{"compound": "Mg5IrPd4", "space_group": "P4/mmm", "method": "PET-OMAD-S (machine-learned potential)", "volume [Å³/atom]": 15.3}
{"compound": "Hf₂MnPd₉", "space_group": "No. 123", "method": "r2SCAN", "density of states within about 0.4 eV of the Fermi level [states/eV per atom]": 0.437, "spin polarisation near the Fermi level [%]": 2.29, "largest spin moment on one atom [μB]": 4.354}
{"compound": "MnFePtNi₅", "space_group": "No. 47", "system": "vanadium substituting for Mn, 1/4 substitution", "method": "r2SCAN", "density of states within about 0.4 eV of the Fermi level [states/eV per atom]": 0.580, "spin polarisation near the Fermi level [%]": -31.70, "net spin moment of the cell [μB]": 39.13, "largest spin moment on one atom [μB]": 3.838}
{"compound": "Ta₂MoGa₂(100)", "space_group": "No. 127", "system": "t_film = 6.7 Å", "method": "PBEsol", "surface energy [J/m2]": 2.72}
{"compound": "Mg₄Pt₂GaGe", "system": "(11-20) film, ca. 11 Å thick, in the ordered crystal's own setting", "method": "HISS", "theoretical band gap [eV]": 0.00}
{"compound": "hexagonal Ti₃Sn(101̄0)", "system": "t_film = 5.1 Å", "method": "HSE06", "work function [eV]": 4.47}
{"compound": "CsHSe", "space_group": "No. 2", "method": "PBEsol", "theoretical widest gap near the Fermi level [eV]": 2.624, "theoretical gap between filled and empty levels [eV]": 2.624}
{"compound": "Ca₂Co₃O₈", "space_group": "No. 12", "method": "optB88-vdW", "density of states within about 0.4 eV of the Fermi level [states/eV per atom]": 0.515, "spin polarisation near the Fermi level [%]": -60.51, "largest spin moment on one atom [μB]": 0.703}
{"compound": "CsSrBr₃", "space_group": "No. 161", "method": "PBEsol+D3(BJ)", "remark": "doubtful: it includes the strain energy of another functional's geometry", "formation energy [eV/atom]": -2.42}
{"compound": "CuGaSn", "space_group": "No. 166", "method": "PBEsol", "bulk modulus [GPa]": 80}
{"compound": "Sc₆IrAg₅", "space_group": "No. 12", "system": "neutral missing Ag atom (site 1 of 3), relative to the pure elements, supercell of 36 atoms", "method": "optPBE-vdW", "remark": "doubtful: it includes the strain energy of another functional's geometry", "formation energy [eV]": 1.02}
{"compound": "PdNi₄", "system": "(100) film, film thickness ~7 Å, {211}-oriented with respect to the parent cubic axes, Fe in place of the outermost Ni", "method": "N12", "density of states within about 0.2 eV of the Fermi level [states/eV per atom]": 1.317, "spin polarisation near the Fermi level [%]": -74.74, "largest spin moment on one atom [μB]": 2.824}